Within hybrid DFT (HSE06), RbAgF$_2$ (R$\bar{3}$m, no. 166) is found to have a calculated smallest valence-to-conduction band gap at the same k-point of 5.418 eV and a hole effective mass m$_h$* harmonically averaged over directions of 4.082 mₑ.
Sb$_{Se}$ (next to 3 Mg and 1 Zn) in Mg$_2$CdZn$_2$Se$_5$ (Imm2, no. 44) (10% Sb substitution) was studied in mBJ, where its M$_{tot}$ per cell equals 1 μB and its largest local magnetic moment (spin contribution) equals 0.299 μB.
PdAuSnBi (P3m1, no. 156) was studied in SCAN+rVV10, where its density of states N(E) averaged over approximately E$_F$ ± 0.2 eV equals 0.402 states/eV per atom and its mean Fermi velocity ⟨v$_F$⟩ equals 9.234 10⁵ m/s.
The (11$\bar{2}$0) facet of Na$_2$Li$_2$SrP$_2$ (R$\bar{3}$m, no. 166) (film thickness 6.6 Å) was studied in HSE12s, where its VBM depth below vacuum equals 3.79 eV.
Within optB86b-vdW, a film, in (110) orientation, of Ru$_2$Rh$_2$NiAl$_5$ (thickness of about 8 Å, with substitution of the outermost Ru by Pt) (remark: doubtful) is found to have a density of states N(E) averaged over approximately E$_F$ ± 0.2 eV of 0.373 states/eV per atom.
Neutral v$_{Si}$ in TiRh$_2$Si (I4/mmm, no. 139) (32 atoms/cell) was studied in DFT (r2SCAN), where its density of states N(E) averaged over approximately E$_F$ ± 0.4 eV equals 0.359 states/eV per atom.
As$_{O}$ in BaAlBO$_3$F$_2$ (P$\bar{6}$2c, no. 190) (1 of 18 replaced) was studied in DFT (r2SCAN), where its M$_{tot}$ per cell equals 1 μB and its largest local magnetic moment (spin contribution) equals 0.251 μB.
Within optB88-vdW, a neutral Te vacancy (site 2 of 3) in WMo2Te6 (P-6m2) (36-atom cell, from the pure elements) (remark: doubtful: it includes the strain energy of another functional's geometry) is found to have a formation enthalpy of 2.58 eV.
The (010) facet of Mg$_2$Zn$_3$Al$_2$ (C2/m, no. 12) (film thickness 10.2 Å) was studied in PBEsol+D3(BJ), where its work function φ equals 4.19 eV.
Sn substituting for Hf in Ti3HfCN3 (Pm-3m) (1 in 4) was studied in mBEEF (remark: doubtful: it includes the strain energy of another functional's geometry), where its energy of substitution equals 6.68 eV.
Within hybrid DFT (HSE06), the (101) facet of Pd$_4$Bi$_3$ (I4/mmm, no. 139) (film thickness 7.0 Å) is found to have a work function φ of 4.39 eV.
A neutral Ga-on-B antisite in a sheet of GaBNP (32-atom cell) was studied in PBEsol+D3 (remark: doubtful), where its electron affinity χ equals 4.08 eV.